DFT results

## Li2Se in I4/mmm
HSE06 results
theoretical energy gap: 3.51 eV

## orthorhombic Ca3Co2O5 in Amm2, #38
r2SCAN+U results
total magnetic moment per atom: 0.00 μB/atom